Compound; Space group; Case; Theory; Remark; Result
MgCdW2O8; #3; -; HSE06@PBE; -; computed direct band gap 4.955 eV
Sn3GeO4; #8; pressurized to 1 GPa; rVV10; -; "longest Ge–neighbour distance in the first coordination sphere 1.977 Å; volumetric strain -3.497 %"
Sn2CSe6; #21; -; DFT-PBE; -; mean atomic volume 35.1 A^3/atom
TaWSSe3; P3m1; +0.75% biaxial strain in the (0001) plane; PBE+D3(BJ); -; "unit-cell edge length a 3.342 Å; unit-cell parameter c 12.51 Å; density 8.702 g/cm^3; average nearest-neighbor distance 2.528 Å; smallest first-neighbour distance of tungsten 2.440 Å; longest W–neighbour distance in the first coordination sphere 2.555 Å"
NbSnS4; #12; -; DFT-PBE; -; electronic density of states near the Fermi level (within about 0.2 eV) 0.421 states/eV per atom
ScLa2InO6; #146; -; MACE-MPA-0 (machine-learned potential); -; "c44 54.86 GPa; Poisson's ratio (Hill) 0.267; polycrystalline longitudinal sound velocity 5.246 km/s; polycrystalline shear wave velocity 2.957 km/s; Debye temperature from elastic constants 403.9 K"
Sn2GeSi; P-4m2; -1% uniaxial strain along [110]; DFT (r2SCAN); -; ⟨ε⊥⟩ 0.296 %
Zr3Ga2; #127; -; DFT-PBEsol; -; electronic density of states near the Fermi level (within about 0.2 eV) 1.073 states/eV per atom
rutile VO2; #136; (100) biaxial strain, ε = -1.6%; DFT-PBEsol; -; "electronic density of states near the Fermi level (within about 0.2 eV) 0.527 states/eV per atom; spin polarization around the Fermi energy 68.19 %; maximum local spin moment 0.961 Bohr magnetons; energy relative to the unstrained structure 4.757 meV atom⁻¹; mean in-plane stress (negative in compression) -4.520 GPa"
B2NAs; #187; -; optB88-vdW; -; formation energy 0.61 eV per atom
InGa2As2Sb; Imm2; -; PET-OMat-S (machine-learned potential); -; "G_VRH 27.94 GPa; isotropic Young's modulus in the Voigt–Reuss–Hill (VRH) scheme 70.53 GPa; Poisson's ratio (Hill) 0.262; Vickers hardness (empirical model) 4.219 GPa; polycrystalline longitudinal sound velocity 4.060 km/s; polycrystalline shear wave velocity 2.305 km/s"
Al2AsBi; #156; -; DFT (LDA); doubtful; "c44 24.90 GPa; Poisson's ratio (Hill) 0.284; polycrystalline longitudinal sound velocity 4.250 km/s; polycrystalline shear wave velocity 2.334 km/s; Debye temperature from elastic constants 260.3 K"